Calculated properties

the gas-phase dissociative electron attachment e⁻ + InMe3(OH2) → InMe3⁻ + H2O by CCSD(T)//ωB97X-D3(BJ) (remark: not checked against measurements) -> thermochemical reaction threshold ΔE(0 K) 0.12 eV
gas-phase ion-pair formation e⁻ + InMe(NHMe) → InMe⁻ + NHMe⁺ (rearranged) + e⁻ by ωB97M-V//ωB97X-D3(BJ) (remark: not checked against measurements) -> thermochemical reaction threshold ΔE(0 K) 7.14 eV
the gas-phase ion-pair formation e⁻ + AlMe2(NSi2H6) → AlMe2⁺ + NSi2H6⁻ + e⁻ by PBE0-D3(BJ)//ωB97X-D3(BJ) (remark: not checked against measurements) -> thermochemical reaction threshold ΔE(0 K) 8.09 eV
dissociative electron attachment to gas-phase InI yielding I⁻ and In by ωB97M-V//ωB97X-D3(BJ) (remark: not checked against measurements) -> thermochemical reaction threshold ΔE(0 K) 0.19 eV
gas-phase dissociative ionization e⁻ + EtCOOH → CH2C(O)OH + CH3⁺ + 2 e⁻, parent molecule: propionic acid by PBE0-D3(BJ)//ωB97X-D3(BJ) -> thermochemical reaction threshold ΔE(0 K) 13.57 eV
the gas-phase ion-pair formation e⁻ + AlH2(NEt2) → AlH(NEt2)⁺ + H⁻ + e⁻ by r2SCAN-D4//ωB97X-D3(BJ) (remark: not checked against measurements) -> thermochemical reaction threshold ΔE(0 K) 8.94 eV
the gas-phase dissociative electron attachment e⁻ + HfF2(NH2) → HfF(NH2) + F⁻ by PBE0-D3(BJ)//ωB97X-D3(BJ) (remark: not checked against measurements; the spin-orbit correction may lower a closed shell slightly too much) -> thermochemical reaction threshold ΔE(0 K) 3.56 eV
gas-phase dissociative electron attachment e⁻ + ZnH(OMe) → ZnH⁻ + OCH3 by r2SCAN-D4//ωB97X-D3(BJ) (remark: not checked against measurements) -> thermochemical reaction threshold ΔE(0 K) 2.75 eV
gas-phase dissociative ionization e⁻ + MoOCl(OtBu) → MoOCl⁺ + OtBu + 2 e⁻ by PBE0-D3(BJ)//ωB97X-D3(BJ) (remark: not checked against measurements) -> thermochemical reaction threshold ΔE(0 K) 12.47 eV
gas-phase dissociative ionization e⁻ + ZnH(OiPr) → ZnH + OiPr⁺ (rearranged) + 2 e⁻ by ωB97M-V//ωB97X-D3(BJ) (remark: not checked against measurements; unsure, as CCSD(T) disagrees) -> thermochemical reaction threshold ΔE(0 K) 9.33 eV
gas-phase DI process e⁻ + FeCl(CO)3 → 2e⁻ + FeCl(CO)2⁺ + CO by ωB97M-V//ωB97X-D3(BJ) (remark: not checked against measurements; far from the other functionals; a ground state's spin is unsure) -> thermochemical reaction threshold ΔE(0 K) 8.20 eV
gas-phase NH2⁺ formation via e⁻ + SiF2(NH2)2 → SiF2(NH2) + NH2⁺ + 2e⁻ by r2SCAN-D4//ωB97X-D3(BJ) (remark: not checked against measurements) -> thermochemical reaction threshold ΔE(0 K) 15.80 eV